DFT results

Y6Al2N (space group Fm-3m) / DFT (r2SCAN) / formation enthalpy -0.62 eV/atom